compound, system, theory, remark, result
an isolated pair of neutral Al and Xe atoms, "lowest electronic state found, head-on collision, by centre-of-mass energy", scalar-relativistic LDA, not checked against measurements, distance of closest approach at 1000 eV 0.551 Å; distance of closest approach at 3000 eV 0.3691 Å
pair of neutral Ca and Hg atoms in vacuum, "lowest electronic state found, head-on collision, by centre-of-mass energy", scalar-relativistic CCSD(T), not checked against measurements, distance of closest approach at 1 eV 2.570 Å; distance of closest approach at 3 eV 2.223 Å; distance of closest approach at 10 eV 1.815 Å; distance of closest approach at 30 eV 1.465 Å; distance of closest approach at 100 eV 1.135 Å
an isolated pair of neutral Kr and Re atoms, "lowest electronic state found, head-on collision, by centre-of-mass energy", scalar-relativistic Hartree-Fock, not checked against measurements, distance of closest approach at 300 eV 0.940 Å; distance of closest approach at 1000 eV 0.690 Å; distance of closest approach at 3000 eV 0.509 Å
pair of neutral Ge and I atoms in vacuum, "lowest electronic state found, head-on collision, by centre-of-mass energy", scalar-relativistic Hartree-Fock, not checked against measurements, distance of closest approach at 1 eV 2.028 Å; distance of closest approach at 3 eV 1.923 Å; distance of closest approach at 10 eV 1.719 Å; distance of closest approach at 30 eV 1.467 Å; distance of closest approach at 100 eV 1.159 Å; distance of closest approach at 300 eV 0.908 Å
pair of neutral Ni and Pd atoms in vacuum, "lowest electronic state found, head-on collision, by centre-of-mass energy", scalar-relativistic r2SCAN, not checked against measurements, distance of closest approach at 1 eV 1.729 Å; distance of closest approach at 3 eV 1.650 Å; distance of closest approach at 10 eV 1.492 Å; distance of closest approach at 30 eV 1.292 Å; distance of closest approach at 100 eV 1.046 Å; distance of closest approach at 300 eV 0.820 Å
an isolated pair of neutral Co and Cs atoms, "lowest electronic state found, head-on collision, by centre-of-mass energy", scalar-relativistic PBE0, not checked against measurements, distance of closest approach at 1000 eV 0.628 Å; distance of closest approach at 3000 eV 0.4516 Å
pair of neutral Kr and La atoms in vacuum, "lowest electronic state found, head-on collision, by centre-of-mass energy", scalar-relativistic MP2, not checked against measurements, distance of closest approach at 1 eV 2.630 Å; distance of closest approach at 10 eV 1.948 Å; distance of closest approach at 30 eV 1.621 Å; distance of closest approach at 100 eV 1.269 Å; distance of closest approach at 300 eV 0.962 Å; distance of closest approach at 1000 eV 0.697 Å
an isolated pair of neutral K and Hf atoms, "lowest electronic state found, head-on collision, by centre-of-mass energy", scalar-relativistic LDA, not checked against measurements, distance of closest approach at 300 eV 0.832 Å; distance of closest approach at 1000 eV 0.597 Å; distance of closest approach at 3000 eV 0.4257 Å